rev-vdW-DF2 gives an antiparallel bilayer of CdI₂-structured CaCl₂ translating from AbC AcB to AbC BaC stacking (stacking listed bottom to top, anions in uppercase) (remark: the same calculation in r2SCAN+rVV10 missed its lab check) a Frenkel–Kontorova soliton width for a shear wall of 2.93 nm.
r2SCAN gives W-doped InGaZnO₄ (R3m, 4% of Ga sites, 4.9×10²⁰ cm⁻³) (host with Ga and Zn not mixed within a layer, neutral dopants in periodic supercell geometry, lattice held at undoped r2SCAN values, site sym. 3m) (remark: not checked against measurements; another form is close in energy, and other methods may prefer it) a mean bond distance between the tungsten atom and its first neighbours of 1.984 angstrom, a shortest bond length around W of 1.928 angstrom, a max. W NN distance of 2.080 angstrom, a W off-center displacement of 0.00 angstrom, a total moment μ_tot per dopant of 2.01 Bohr magnetons and a ⟨dNN⟩ of the replaced atom in the pure host of 1.932 angstrom.
r2SCAN gives an O atom (bonded to 4 Zn; to 1 Ga and 3 Zn without the defect; 2.44 Å from the defect) at an O vacancy (charge +2; the missing O was bonded to 1 Ga and 2 Zn; nearest metals Zn at 1.8 Å, Ga at 2.4 Å, Zn at 2.5 Å, Zn at 2.7 Å and Ga at 2.8 Å) in amorphous In-Ga-Zn-O (In:Ga:Zn = 1:3:6) (remark: such values missed their lab check; a learned potential made the glass; includes a lasting rearrangement of the glass) a nuclear quadrupole coupling constant C_Q of ¹⁷O of 2.90 MHz and a quadrupolar asymmetry parameter ηQ of 0.59.
HSE06-D3(BJ)//r²SCAN+rVV10 predicts that the etch step (*O)SiF3 + HF(g) + HF(g) → *OH + HF(g) + SiF4(g) (HF breaking the last Si-O back bond, with a second HF as the proton's relay; once the site has reacted with 2 HF) on non-crystalline SiO₂ bearing 4.1 fluorine atoms per nm² (initial coordination shell of the reacting Si: 3 F at 1.56, 1.57 and 1.57 Å plus 1 O at 1.60 Å, scissile bond 1.60 Å, supercell area 1.45 nm²) (remark: not checked against measurements; one patch of a glass that a learned potential made; one site of one small amorphous model; the surface is metastable, as it has a lower form) has a total adsorption energy of the two co-adsorbed reactants (negative for exothermic adsorption) of -0.94 eV, a reaction energy from separated reactants to separated products of 0.03 eV, a reaction energy ΔEr (free reactants to adsorbed products, desorption excluded) of -0.46 eV and an energy cost of releasing both volatile products from the surface into the gas phase of 0.49 eV.
harmonic transition-state theory on rev-vdW-DF2 gives *CH₃CH₂OH → *CH₂CH₂OH + *H on CH₃*-precovered Ru(0001), 5.9 CH₃* nm⁻² (periodic surface cell of 1.02 square nanometres) (remark: this method missed its lab check on clean surfaces' barriers) a decadic logarithm of the forward rate coefficient in s⁻¹ at 200 °C of 4.7, a decadic logarithm of the forward rate coefficient in s⁻¹ at 300 °C of 5.9, a decadic logarithm of the forward rate coefficient in s⁻¹ at 400 °C of 6.8, a lg(k_rev/s⁻¹) at 300 °C, site-normalised, unit coverages of 4.9 and a log10 of the probability of reaction per impinging gas molecule at 300 °C, provided the layer does not block it of -6.9.
r2SCAN gives a lanthanum–hydrogen defect pair (La_Zr–Hᵢ) in ordered Hf₀.₅Zr₀.₅O₂ in Pc, no. 7 (polar orthorhombic polymorph, Hf/Zr ordered in alternate (001) layers, net charge 0, local symmetry C1) a hydrogen–oxygen bond distance in the defect center of 0.972 angstrom, a H···O distance from the defect H atom to the nearest acceptor it points toward of 1.911 angstrom and a net μ_spin of 0 Bohr magnetons.
r²SCAN with HSE06 band edges gives a phosphorus-on-zinc substitution in zinc-blende ZnS (remark: such peaks were too low in GaN) a PL band maximum ħω_max for radiative capture of a VBM hole in charge state 0 of 0.92 eV.
r2SCAN predicts that a Ga atom (with a share of the trapped electrons; neighbours O at 1.99, 2.05, 2.06 and 2.18 Å; nearest metal Ga at 2.64 Å; 1.58 Å from the defect) at an O vacancy with one H 2.1 Å away (charge -1; as H on metal; the missing O was bonded to 2 Ga and 1 Zn; the metals nearest to the vacant site are Ga at 1.6 Å, Zn at 1.9 Å, Ga at 1.9 Å, Ga at 2.7 Å and Zn at 3.4 Å) in amorphous In-Ga-Zn-O (In:Ga:Zn = 2:1:1) (remark: such values missed their lab check; a learned potential made the glass; it may ionize in a larger cell; metals trap two of the electrons, and in HSE06 such forms are almost never as stable as charge +1) has a ⁷¹Ga quadrupole coupling C_Q (eQV_zz/h) of -14.5 MHz and a quadrupolar asymmetry parameter ηQ of 0.53.
PBEsol + non-self-consistent spin-orbit coupling on rescaled r²SCAN geometries gives a free-standing (0001) slab, 3.92 nm thick, of trigonal Ta₂N in P3̄m1, no. 164 (24 atomic planes, Ta termination top and bottom, bulk-truncated d12(Ta–N) = 1.26 Å, 300 K, I ∥ [11̄00]) (remark: not checked against measurements) a ballistic conductance per unit width at E − EF = -0.2 eV of 29.4 G₀/nm, a ballistic conductance per unit width at E − EF = -0.1 eV of 25.0 G₀/nm, a ballistic conductance per unit width at E − EF = +0.1 eV of 27.5 G₀/nm and a ballistic conductance per unit width at E − EF = +0.2 eV of 27.7 G₀/nm.
r²SCAN with semicore states predicts that an O atom (bonded to 3 In and 1 Ga at 1.86 to 2.38 Å) in amorphous In-Ga-Zn-O (In:Ga:Zn = 3:2:1) (melt-quench model no. 5, without defects) (remark: such values missed their lab check; a learned potential made the glass) has a nuclear quadrupole coupling constant C_Q of ¹⁷O of 3.65 MHz.
RPBE ΔSCF on r²SCAN+rVV10 geometries predicts that a C atom (bonded to 3 H and In; one of 2 alike) of intact adsorbed (3-dimethylaminopropyl)dimethylindium on bare Cu(111) (coverage 1.14 per nm²) (remark: not checked against measurements; partly dissociated, with a bond stretched by over 18%; at best metastable, as a reacted form is lower) has a core-level C 1s binding-energy shift (relative to C bonded to 3 H and In in gaseous InMe2(dmp), after adding the adsorbate-free surface's work function) of -1.31 eV.
PW6B95-D3(BJ)//ωB97X-D3(BJ) predicts that gas-phase ligand exchange between TiH₃I and AlH₃ to form TiH₄ and AlH₂I (remark: not checked against measurements) has an enthalpy of reaction at 298 K of 48.0 kJ mol⁻¹.
RPBE on rescaled PBEsol geometries gives cubic Rh(650) in Fm3̄m, no. 225 (stepped surface with (110) terraces, unreconstructed) (remark: not checked against measurements) a surface energy of 2.20 J/m².
r2SCAN predicts that a Ga atom (bonded to 4 O; to 5 O without the defect; 2.08 Å from the defect) at an O vacancy with one H 3.2 Å away (charge -1; as H on metal; the missing O was bonded to 3 Ga; the metals nearest to the vacant site are Ga at 1.6 Å, In at 1.8 Å, Ga at 2.1 Å, Ga at 3.1 Å and Ga at 3.4 Å) in amorphous In-Ga mixed oxide with a molar In-to-Ga ratio of 1:5 (remark: such values missed their lab check; a learned potential made the glass; metals trap two of the electrons, and in HSE06 such forms are almost never as stable as charge +1) has a ⁷¹Ga quadrupole coupling C_Q (eQV_zz/h) of -13.8 MHz and a quadrupolar asymmetry parameter ηQ of 0.67.
binary-encounter-Bethe (BEB) theory on G0W0 levels//ωB97X-D3(BJ) gives gaseous WF3Cl (name: chlorotrifluorotungsten) (remark: not checked against measurements; a ground state's spin is unsure) an electron-impact TICS at 10 eV of 0.120 Å², an electron-impact TICS at 12 eV of 0.403 Å², an electron-impact TICS at 15 eV of 1.07 Å², an electron-impact TICS at 20 eV of 3.11 Å², an electron-impact TICS at 30 eV of 6.55 Å² and an electron-impact TICS at 50 eV of 9.74 Å².
PBEsol gives W-site Mn at an edge dislocation with b ∥ ⟨100⟩ in cubic W in Im3̄m, no. 229 (Burgers vector b = ⟨100⟩, ξ = ⟨011⟩, glide on (011), linear defect density of 1 per 8.9 Å) a Mn nearest-neighbour distance in bulk of 2.71 angstrom, a Lowdin charge of Mn, bulk of 0.44 e and a local magnetic moment of Mn in the bulk host (Hirshfeld partitioning) of 1.85 Bohr magnetons.
LC-ωPBE-D3(BJ)/SMD//B3LYP-D4 with no outer waters predicts that the aqueous conversion of [Ti(C4H4O6)(H2O)4]⁺ (octahedral, doublet, ligand bound by 1 alcohol O and 1 carboxyl O, protonated at alcohol O and carboxyl O) to [Ti(C4H4O6)(H2O)5]⁺ (pentagonal bipyramidal, doublet, ligand bound by 1 alcohol O and 1 carboxyl O, protonated at alcohol O and carboxyl O) (balanced by liquid water; ligand, in any protonation state: L-tartrate) (remark: not checked against measurements) has a standard Gibbs free energy change at 25 °C of 30.9 kJ mol⁻¹.
RPBE//r²SCAN+rVV10 gives the ligand transfer F* + SiHCl(CH3)2 → Cl* + SiHF(CH3)2, which hands Cl to a top Li atom (originally bonded to 5 F) on LiF(100) surface (in-plane supercell area: 1.18 nm2) (remark: r2SCAN+rVV10 missed its lab check on barriers; the product has a lower form; the saddle covers only part of the step) a max_(i<j) (Ej − Ei) along the reaction path, including desorption of 1.38 eV.
CCSD(T) with measured sublimation enthalpies and rev-vdW-DF2's formation energy of the solid gives the reaction TiCl4(g) + 11/2 SiH4(g) → TiSi2(s) + 1/2 SiCl2(g) + 3 SiH3Cl(g) + 13/2 H2(g) a ΔH_rxn(298 K) of -0.32 eV.
r2SCAN gives B on Ge's site next to N on Ge's site in diamond-cubic Ge in Fd-3m (net spin 2 μB at charge -2 and 1 μB at charge -3) (remark: one charge is never the lowest (negative U); the spin is unsure; a lower electronic state was found; it has rearranged away from the named sites; the pair isn't bound at some charges; one charge would lose its carrier to a band; from an extrapolated curve; such barriers missed their lab check, and real ones can be far lower) a nonradiative electron capture barrier in the Marcus approximation, charge state -2 before capture of 0.02 eV, an Eb,p (classical, CC diagram, q = -3 before capture) of 0.94 eV and a nonradiative hole capture barrier in the Marcus approximation, charge state -3 before capture of 0.52 eV.
PBEsol ΔSCF on HSE06 geometries gives an O atom (bonded to 2 Si at 1.64 to 1.66 Å with an angle of 161°; 2.6 Å from the defect's centre; 2.9 Å into the amorphous SiO2 from the interface) at an O vacancy (charge 0; 2.2 Å into the amorphous SiO2 from the interface) in a stack of SiO2 on Si0.75Ge0.25(001) strained to Si (remark: atoms' shifts narrowly missed their lab check; one small model of the interface; the alloy is an ordered stand-in) an EB − ⟨EB⟩ for O 1s (average taken inside the amorphous SiO₂ without the defect) of -0.24 eV, an O 1s core-level shift in the initial-state approximation, relative to the average for atoms inside the amorphous SiO₂ in the absence of the defect of 0.22 eV and a core-hole screening part of the oxygen 1s XPS peak shift from the mean position inside the defect-free amorphous SiO₂ layer of -0.46 eV.
r²SCAN on HSE06 geometries predicts that a phosphorus–titanium defect pair (P_Si–Ti_Hf) in tetragonal HfSiO₄ in I4₁/amd, no. 141 (charge -2, spin 1/2, about C1 symmetry, nucleus: O with 1 P at 1.57 Å, 1 Hf at 2.10 Å and 1 Ti at 2.55 Å, 2.55 Å from the atom with the most spin) (remark: in a test radical the isotropic part was over 25% off the all-electron value) has an isotropic part of the ¹⁷O hyperfine tensor of -7.14 MHz and an axial component of the ¹⁷O hyperfine tensor, (A∥ − A_iso)/2 of -0.78 MHz.
HSE06 ΔSCF on r²SCAN geometries gives an In atom (neighbours O at 2.11, 2.11, 2.17 and 2.22 Å; H at 1.77 Å; nearest metal Zn at 3.18 Å; 1.77 Å from the defect) at an O vacancy holding one H (charge -1; as H on metal; the missing O was bonded to 3 In; nearest metals In at 1.9 Å, In at 2.0 Å, In at 3.4 Å, In at 3.5 Å and Zn at 3.5 Å) in amorphous In-Zn oxide (In:Zn = 5:1) (remark: not checked against measurements; a learned potential made the glass; it may ionize in a larger cell; metals trap two of the electrons, and in HSE06 such forms are almost never as stable as charge +1; without the cell's charged background, about 0.2 eV higher per unit of positive charge) an In 3d chemical shift in binding energy, referenced to the average of all In sites in the defect-free film of 0.15 eV.
rev-vdW-DF2 predicts that the reaction Ni(CH2CHCH2)(Cp)* → Ni(CH2CHCH)(Cp)* + H* on Ni-terminated δ-Ni2Si(100) (axes b < a < c) precovered with 1.9 CH2CHCH2 per nm² (periodic surface cell of 1.05 square nanometres) (remark: this method missed its lab check on clean surfaces' barriers; the layer rearranges into a higher form than its reference, and a lower one may exist; an adsorbate's ring lies on the surface, and has nearly left its metal) has a reaction barrier measured from the adsorbed reactant of 0.74 eV.